{"formula": "BaYGa2", "sg": "P4/mmm, #123", "xc": "r²SCAN", "plasma frequency [eV]": 4.46, "rms Fermi velocity [×10⁵ m/s]": 5.98, "resistivity times mean free path [×10⁻¹⁶ Ω m²]": 16.0, "lowest plasma frequency [eV]": 3.17, "highest plasma frequency [eV]": 4.98, "resistivity times mean free path along best axis [×10⁻¹⁶ Ω m²]": 13.1}